Calculated properties

[DFT-HSE06] 4H-SiC, point defect B_C, energetically preferred configuration in each charge state (remark: not checked against measurements): formation energy change ΔE_form at the VBM for defect charge +1 and a -1.5% hydrostatic change in cell volume = 102 meV, formation energy change ΔE_form at the VBM for defect charge +1 and a +1.5% hydrostatic change in cell volume = -101 meV, change in defect formation energy at -2% biaxial strain in the (001) plane for charge state +1, with the Fermi level at the VBM = 146 meV, E_form(ε = -1%) − E_form(ε = 0), uniaxial σ ∥ [100], q = +1, E_F = E_V, lowest-energy orientation = 81 meV, E_form(ε = +1%) − E_form(ε = 0), uniaxial σ ∥ [100], q = +1, E_F = E_V, lowest-energy orientation = 13 meV
[DFT-HSE06] monoclinic HfO₂ (P2₁/c, monoclinic), Nᵢ-Nᵢ pair, energetically preferred configuration in each charge state (remark: not checked against measurements): formation energy change ΔE_form at the VBM for defect charge +2 and a -1.5% hydrostatic change in cell volume = 290 meV, formation energy change ΔE_form at the VBM for defect charge +2 and a +1.5% hydrostatic change in cell volume = -317 meV, change in defect formation energy at -2% biaxial strain in the (001) plane for charge state +2, with the Fermi level at the VBM = 285 meV, change in defect formation energy at +2% biaxial strain in the (001) plane for charge state +2, with the Fermi level at the VBM = -336 meV, change in defect formation energy at -1% strain under uniaxial stress along [100], charge state +2, Fermi level at the VBM = 40 meV, change in defect formation energy at +1% strain under uniaxial stress along [100], charge state +2, Fermi level at the VBM = -47 meV